{"formula": "bare (10-10) facet of hexagonal wurtzite ZnO", "case": "surface Zn atom (bonded to 3 O, and to Si of the adsorbate; 0.3 Å above the adsorbate-free surface's top heavy atom) beside the adsorbed product of the step SiCl3* → SiCl2* + Cl* (earlier: Si2Cl6 dissociates at its bond to SiCl3; SiCl3 = trichlorosilyl), θ = 0.75 nm⁻²", "xc": "HSE06 ΔSCF on r²SCAN+rVV10 geometries", "remark": "its lab check passed, but had no case like this; the product may have lower forms", "Zn 2p3/2 CLS relative to the substrate component [eV]": 0.45}